DFT-HSE06 gives SnCd3Se4 in P2/c, monoclinic (remark: doubtful: it includes the strain energy of another functional's geometry) an energy of formation of -0.6 eV/atom. DFT-PBEsol gives Nb3CrC3 in R3m, rhombohedral ((0001)-plane biaxial strain: +0.75%) a density of states within about 0.2 eV of the Fermi level of 0.326 states/eV per atom, an energy relative to the unstrained cell of 2.274 meV/atom and a mean in-plane stress, positive in tension of 4.258 GPa. DFT-HSE06 predicts that MgZnPbCrO6 in R3, rhombohedral has a computed smallest direct gap of 1.383 eV. TM predicts that Sn2Pb3Si3 in Amm2, orthorhombic ((001)-plane biaxial strain: -1.5%) (remark: doubtful: the k-mesh, or the interpolation on it, may be too coarse) has a density of states within about 0.2 eV of the Fermi level of 0.140 states/eV per atom. DFT-r2SCAN predicts that K3Ag2AuAs2 in C2/m, monoclinic ((001) plane strained biaxially by +2.4%, remaining dimensions unchanged) has a hole mass (harmonic mean over directions) of 0.603 m_e, an energy relative to the unstrained cell of 5.137 meV/atom and a mean in-plane stress, positive in tension of 1.201 GPa. RPA@r2SCAN gives VGaO2 in R-3m an energy of formation of -1.8 eV/atom. PET-OMat-S (machine-learned potential) gives Ti2SiSbTe2 in P-4m2, tetragonal (remark: doubtful: it includes the strain energy of another functional's geometry) an energy of formation of -0.5 eV/atom. rVV10 predicts that VWMoSe6 in P3m1 (on the lattice of NbWMoSe6) has an elastic constant C13 of 13.15 GPa, an elastic constant C33 of 41.80 GPa, an elastic constant C44 of 12.53 GPa, a largest spin moment on one atom of 0.941 μB and a Poisson's ratio (Hill average) of 0.239.